DFT results

PBEsol run on LiBaScSb2 (I-4m2, tetragonal) finished: shear modulus (Hill average) = 19.89 GPa, Young's modulus (Hill average) = 50.61 GPa, elastic constant C11 = 72.70 GPa, elastic constant C12 = 20.53 GPa, elastic constant C13 = 28.33 GPa, elastic constant C33 = 41.88 GPa
PET-MAD-S 1.6 (machine-learned potential) run on Ca2HgF6 (Immm, orthorhombic) finished: shear modulus (Hill average) = 35.07 GPa, Young's modulus (Hill average) = 93.09 GPa, Poisson's ratio (Hill average) = 0.327, longitudinal speed of sound in a polycrystal = 5.082 km/s, transverse speed of sound in a polycrystal = 2.575 km/s, elastic Debye temperature = 358.5 K